Sn3Ge5Si4 (Cm), neutral Sn-on-Si antisite (next to 1 Ge and 3 Sn), 36-atom cell, from the pure elements
functional: HSE06
remark: doubtful: it includes the strain energy of another functional's geometry
E_form: 0.4 eV

Rb2Se5 (rubidium selenide) (C2/m), neutral Se-site vacancy (VSe) (4-fold site), 28-atom simulation cell, Se-rich chemical potentials
functional: OFR2
E_form: 1.1 eV